Computed values

| Compound | Space group | System | Method | Remark | Result |
|---|---|---|---|---|---|
| lanthanum scandium oxide | P2$_1$/m, no. 11 | (001) slab, slab thickness = 6.4 Å | TASK | - | ionization energy 5.11 eV |
| silicon(IV) oxide | P$\bar{1}$, no. 2 | substitutional Pt on the Si site (site 1 of 2), 1/12 substitution | r2SCAN | doubtful: two programs disagree under PBEsol | largest spin moment on one atom 0.951 μB |
| Ba$_3$Ag$_3$Al$_2$CdGe$_6$ | F222, no. 22 | - | r2SCAN | - | density 6.429 g/cm³; mean distance to the nearest neighbour 2.806 Å; lattice constant a 6.453 Å; lattice constant b 11.01 Å; lattice constant c 19.45 Å; mean distance from Al to its 4 nearest neighbours 2.665 Å |
| Pb$_5$SSe$_4$ | I4/m, no. 87 | - | WC | doubtful: it includes the strain energy of another functional's geometry | energy of formation -0.60 eV/atom |